First-principles data

## amorphous InGaZnO4 (cooled at 270 K/ps), H atom (neighbours Ga at 1.63 Å (which has 3 O), Zn at 1.88 Å (3 O); nearest O at 2.71 and 2.74 Å) at an O vacancy holding two H (charge 0; as two H on metals; the missing O was bonded to 2 Ga and 1 Zn; nearest metals Zn at 1.8 Å, Ga at 2.0 Å, Ga at 2.2 Å, In at 3.6 Å and Zn at 3.7 Å)
r2SCAN results
remark: such values missed their lab check, which had only other elements; a learned potential made the glass; includes a lasting rearrangement of the glass
NQCC C_Q for ²H: 0.068 MHz
quadrupole asymmetry parameter η: 0.32